First-principles data

According to HSE06+D3(BJ), S at the O site near the interface of a-HfO2 on ML WS2 (3.0 Å into the amorphous HfO2 from interface 1, at a site bonded to 3 Hf) (remark: one site in one model; one charge is only metastable; includes a wider rearrangement of the stack; not converged with the cell's size; this method missed its lab check) has an ε(+2/+1) − E_VBM (monolayer WS2) of 2.10 eV, an E_CBM(monolayer WS2) − ε(+2/+1) of -0.03 eV, a trap energy E_T − E_V for the +2/+1 transition, with respect to the a-HfO2 valence band of 3.38 eV and a conduction band minimum of amorphous HfO2 minus the (+2/+1) charge transition level of 2.18 eV.